Q: What does HSE06 give for Tc on Si's site in β-Si3N4 in P63/m (net spin 2 μB at charge +1 and 1 μB at charge 0) (remark: such values missed their lab check)?
A: The PL band width W(0 K) for electron capture by the +1 state is 0.50 eV and the free-to-bound emission linewidth at 0 K (hole capture in charge state 0) is 0.50 eV.

Q: What does DD-r2SCAN give for Al on Si's site next to Pt on Si's site in diamond cubic Si in Fd-3m (net spin 0 μB at charge +1 and 1 μB at charge 0) (remark: such values missed their lab check)?
A: The free-to-bound emission linewidth at 0 K (hole capture in charge state 0) is 0.09 eV.

Q: What does HSE06 give for a H interstitial adjacent to substitutional Y on the Hf site (H_i–Y_Hf) in monoclinic hafnium dioxide (spin state with total moment 1 μB for defect charge -1 and 0 μB for defect charge -2, metastable form of the defect at charge -1) (remark: one charge is never the lowest (negative U); the pair isn't bound at some charges; the host also self-traps holes; such values missed their lab check)?
A: The free-to-bound emission linewidth at 0 K (hole capture in charge state -2) is 0.53 eV.

Task: estimate the HISS result for substitutional Au on the Ti site (Au_Ti) in rutile (titania) (net magnetization 0 μB (q = -1), 1 μB (q = -2)) (remark: depends on the cell's size; the host also self-traps holes; a lower state was found; such values missed their lab check).
Answer: free-to-bound emission linewidth at 0 K (hole capture in charge state -2) 0.65 eV

Task: estimate the DD-r2SCAN result for substitutional Rh on the Ge site (Rh_Ge) in rutile germanium oxide in P4_2/mnm, tetragonal (net magnetization 1 μB (q = 0), 0 μB (q = -1)) (remark: such values missed their lab check).
Answer: PL band width W(0 K) for electron capture by the 0 state 0.59 eV and free-to-bound emission linewidth at 0 K (hole capture in charge state -1) 0.58 eV

Task: estimate the r²SCAN result for a H interstitial adjacent to substitutional Sn on the Ga site (H_i–Sn_Ga) in GaN (gallium(III) nitride) (spin state with total moment 1 μB for defect charge +1 and 0 μB for defect charge 0, metastable form of the defect at charge 0) (remark: one charge is never the lowest (negative U); such values missed their lab check).
Answer: free-to-bound emission linewidth at 0 K (hole capture in charge state 0) 0.42 eV

Task: estimate the HSE06 result for a Li interstitial adjacent to substitutional Mg on the Si site (Li_i–Mg_Si) in quartz (silicon dioxide) in P3_221, trigonal (net magnetization 1 μB (q = 0), 0 μB (q = -1)) (remark: such values missed their lab check).
Answer: PL band width W(0 K) for electron capture by the 0 state 0.72 eV and free-to-bound emission linewidth at 0 K (hole capture in charge state -1) 0.53 eV

Task: estimate the HSE06 result for an As-on-Ga antisite (As_Ga) in CuAu-type InGaAs2 (net magnetization 0 μB (q = +2), 1 μB (q = +1)) (remark: such values missed their lab check).
Answer: PL band width W(0 K) for electron capture by the +2 state 0.13 eV